First-principles data

Within PW91, the (010) face of orthorhombic TiPdSi2 (Pmn2_1, #31) (11.8 Å thick layer) is found to have a density of states within about 0.2 eV of the Fermi level of 0.628 states/eV per atom.
The (100) surface of TiSi (Cmmm) (9.0 Å film) was studied in rVV10, where its density of states within about 0.2 eV of the Fermi level equals 0.818 states/eV per atom.
A (001)-oriented slab of SnBi (thickness ≈ 10 Å) was studied in PBE+D3(BJ), where its density of states within about 0.2 eV of the Fermi level equals 0.553 states/eV per atom.
rhombohedral InGaAsSb (R3m, #160) was studied in DFT-PBE, where its density of states within about 0.2 eV of the Fermi level equals 0.115 states/eV per atom.
Within DFT-PBE, the (11-20) surface of CuZn (R-3m) (6.6 Å film) is found to have a density of states within about 0.2 eV of the Fermi level of 0.378 states/eV per atom.
The (11-20) face of trigonal PbGeSi4 (P3m1, #156) (6.1 Å thick layer) was studied in DFT (r2SCAN), where its density of states within about 0.2 eV of the Fermi level equals 0.244 states/eV per atom.
The (110) face of B2 CoGa (Pm-3m, #221) (6.1 Å thick layer) was studied in r²SCAN+rVV10, where its density of states within about 0.2 eV of the Fermi level equals 0.846 states/eV per atom.
The (110) face of tetragonal VTaC2 (P4/mmm, #123) (4.4 Å thick layer) was studied in DFT-PBEsol, where its density of states within about 0.2 eV of the Fermi level equals 0.499 states/eV per atom.
Within DFT-PBE, the (010) face of orthorhombic Pd2GeSi (Pmc2_1, #26) (12.6 Å thick layer) (remark: doubtful) is found to have a density of states within about 0.2 eV of the Fermi level of 0.392 states/eV per atom.
The (100) surface of Y2Pd2Pb (P4/mbm) (11.6 Å film) was studied in DFT-PBEsol (remark: doubtful), where its density of states within about 0.2 eV of the Fermi level equals 0.530 states/eV per atom.
Within DFT-PBEsol, the (100) face of orthorhombic CoFe (Cmmm, #65) (5.6 Å thick layer) is found to have a density of states within about 0.2 eV of the Fermi level of 1.086 states/eV per atom, a spin polarisation near the Fermi level of -66.55 % and a largest spin moment on one atom of 2.892 μB.
Fe (Fm-3m) was studied in DFT-PBEsol (remark: doubtful), where its density of states within about 0.2 eV of the Fermi level equals 1.626 states/eV per atom and its mean Fermi velocity equals 3.751 10⁵ m/s.
The (010) face of orthorhombic WMn2B4 (Immm, #71) (7.7 Å thick layer) was studied in DFT-PBE, where its density of states within about 0.2 eV of the Fermi level equals 0.477 states/eV per atom, its spin polarisation near the Fermi level equals 5.81 % and its largest spin moment on one atom equals 2.543 μB.
Within DFT-PBE, monoclinic BaSrRh4Ge4 (C2/m, #12) is found to have a density of states within about 0.2 eV of the Fermi level of 0.284 states/eV per atom.
Within DFT-PBE, the (11-20) surface of In3TeSeS (P3m1) (4.1 Å film) is found to have a density of states within about 0.2 eV of the Fermi level of 0.270 states/eV per atom.
The (110) face of tetragonal Nb5CN4 (I4/m, #87) (9.9 Å thick layer) was studied in DFT-PBEsol, where its density of states within about 0.2 eV of the Fermi level equals 0.435 states/eV per atom.